Computed values

Crystal  Space group  System  Method  Remark  ³¹P principal hyperfine coupling constant (smallest in magnitude) [MHz]  ³¹P principal hyperfine coupling constant (intermediate in magnitude) [MHz]  ³¹P principal hyperfine coupling constant (largest in magnitude) [MHz]
zinc-blende gallium monophosphide  F-43m, #216  gallium self-interstitial (Ga_i), charge +2, spin 1/2, about Td symmetry, nucleus: P with 5 Ga at 2.41 to 2.46 Å, 2.41 Å from the atom with the most spin, mean of 4 alike  HSE06 hybrid DFT  the isotropic part lacks core polarization  74.2  74.2  93.9
alpha-quartz SiO2  P3221  P on Si's site next to interstitial H, charge +1, spin 1/2, about C1 symmetry, nucleus: P with 3 O at 1.51 to 1.55 Å, part of the defect and with the most spin  HSE06 hybrid DFT  this charge is never the stable one; the isotropic part lacks core polarization  2410  2412  2973
4H-carborundum  -  phosphorus-on-carbon substitution complexed with a carbon monovacancy (P_C–V_C), 4H polytype, charge +2, spin 1/2, on the quasi-cubic site of C and the quasi-cubic site of C, about C1 symmetry, nucleus: P with 4 Si at 2.16 to 2.21 Å, part of the defect, 3.56 Å from the atom with the most spin  HSE06 hybrid DFT  the isotropic part lacks core polarization  -5.61  6.05  -6.66
zinc-blende indium monophosphide  -  indium monovacancy (V_In), charge -1, spin 1, about C2v symmetry, nucleus: P with 4 In at 2.56 to 2.57 Å, 4.08 Å from the atom with the most spin, mean of 2 alike  HSE06 hybrid DFT  a lower, rearranged state exists; the ground state is unsure; the isotropic part lacks core polarization  7.28  7.60  30.0
wurtzite AlN  P63mc  P on N's site, charge +3, spin 1/2, about C1 symmetry, nucleus: P with 1 N at 1.78 Å and 4 Al at 2.22 to 2.51 Å, part of the defect and with the most spin  HSE06 hybrid DFT  a lower, rearranged state exists; the isotropic part lacks core polarization  -147  -154  492
m-hafnium dioxide  -  phosphorus-on-oxygen substitution (P_O), charge +2, spin 1/2, on the O site with 3 Hf at a mean 2.08 Å, about C1 symmetry, nucleus: P with 1 O at 1.69 Å and 3 Hf at 2.50 to 2.82 Å, part of the defect and with the most spin  HSE06 hybrid DFT  this charge is never the stable one; the isotropic part lacks core polarization  -7.26  10.3  689
rock-salt magnesium monoxide  -  phosphorus-on-oxygen substitution (P_O), charge +2, spin 1/2, about C2 symmetry, nucleus: P with 1 O at 1.74 Å and 4 Mg at 2.24 to 2.41 Å, part of the defect and with the most spin  HSE06 hybrid DFT  this charge is never the stable one; the isotropic part lacks core polarization  -181  -186  610
Si2N2O  Cmc21  P on Si's site, charge -2, spin 1/2, about C1 symmetry, nucleus: P with 1 O at 1.63 Å and 1 N at 1.76 Å, part of the defect and with the most spin  HSE06 hybrid DFT  this charge is never the stable one; the isotropic part lacks core polarization  -11.3  -45.5  873